According to WC, MnCoLi₆N₄ (space group No. 23) (+0.75% biaxial strain in the (001) plane) (remark: doubtful) has a mean atomic volume of 8.9 A^3/atom. At the r²SCAN+D3(BJ)-ATM level, Mo₃WS₈ (space group No. 8) (+1.5% uniaxial strain along [001]) shows a calculated electronic band gap of 0.89 eV. At the r²SCAN level, Cu₃Ni₄Co₃ (space group No. 156) (+2% biaxial strain in the (0001) plane) (remark: doubtful) shows a degree of spin polarisation around EF of -59.84 %. According to rev-vdW-DF2, ScGe₂SbTe₅ (space group No. 156) has a calculated electronic band gap of 0.39 eV. At the GGA-PBEsol level, AlInScN₃ (space group No. 44) shows a distance from Sc to its farthest first-shell neighbor of 2.290 Å. At the GGA-PBEsol level, Sr2TiRuO6 (space group I4/m) (+1.6% biaxial strain in the (001) plane) shows a mean atomic volume of 12.1 A^3/atom. At the GGA-PBEsol level, HfNbTi2O8 (space group Pmmm) (at 4 GPa) shows a density of states within about 0.4 eV of the Fermi energy of 0.389 states/eV per atom. At the GGA-PBEsol level, tetragonal NbNaO₃ (space group No. 127) (-0.5% biaxial strain in the (100) plane) shows a strain energy Es of 0.777 meV per atom and an average in-plane normal stress (+ tensile, − compressive) of -1.844 GPa. According to PET-OMAD-S (machine-learned potential), Ti2MoCN2 (space group P3m1) has an incompressibility of 269 GPa. According to r²SCAN, Ge2Si (space group P3m1) has a lattice parameter a of 3.951 Å, a c-axis length of 9.676 Å, a mass per unit volume of 4.402 g/cc and a mean NN distance of 2.408 Å. At the BKS (force field) level, stishovite (SiO₂) (-1.2% uniaxial strain along [110]) shows a strain energy Es of 2.228 meV per atom and a uniaxial stress (+ tensile, − compressive) of -7.919 GPa. According to AM05, PbSiGe₂ (space group No. 115) (+0.5% uniaxial strain along [110]) has a strain energy Es of 0.119 meV per atom and a uniaxial stress (+ tensile, − compressive) of 0.307 GPa. At the r²SCAN level, Ag₂Te (space group No. 64) shows a formation enthalpy of -0.05 eV atom⁻¹. When Ag2Te (orthorhombic) is measured, the formation enthalpy is -36 kJ/mol, or -0.124 eV/atom (298 K). At the GW (G0W0@PBE) level, cubic SrF2 (space group Fm-3m) shows a calculated minimum direct band gap of 10.40 eV. According to HSE06@PBE, BaSrSb4O12 (space group P2/m) (+0.75% uniaxial strain along [100]) has a calculated electronic band gap of 4.61 eV. According to r²SCAN+rVV10, GeSiC (space group P3m1) has a density of states within about 0.2 eV of the Fermi energy of 0.158 states/eV per atom. According to RPBE, Al₂CdNiBe₂ (space group No. 6) (at 12 GPa) has a calculated electronic band gap of 0.00 eV. At the rSCAN level, Pb6SnSe7 (space group R-3) (on the lattice of Pb6SnS7) shows a calculated electronic band gap of 0.00 eV. At the GGA-PBE level, ScTaO4 (space group P-4m2) (on the lattice of YTaO4) shows a calculated electronic band gap of 2.60 eV. At the SevenNet-l3i5+D3(BJ) (machine-learned potential) level, HfTi3O8 (space group Immm) shows a formation enthalpy of -3.17 eV atom⁻¹. According to LDA, CrWVN₃ (space group No. 156) (remark: doubtful: it includes the strain energy of another functional's geometry) has a formation enthalpy of -1.00 eV atom⁻¹. According to GGA-PBEsol, Ni₅Pt₃Ge₃Si₅ (space group No. 6) (+1.5% biaxial strain in the (001) plane) has a mean atomic volume of 13.7 A^3/atom. According to PBE+D3(BJ), Mg4CdTe5 (space group R3m) has a hole effective mass (harmonic mean over directions) of 0.397 m_e. According to LDA, CrNb₂N₃ (space group No. 187) (at 4 GPa) has a mean atomic volume of 9.5 A^3/atom.